Computed values

zincblende indium monophosphide (#216), Ta dopant on an In site, charge +2
functional: GGA-PBEsol
remark: from a small supercell, whose images affect the defect strongly
Ta–P distance to the 4 nearest P neighbors: 2.40 Å
force constant k of the Ta–P stretch (4 nearest P atoms): 9.9 eV/Å²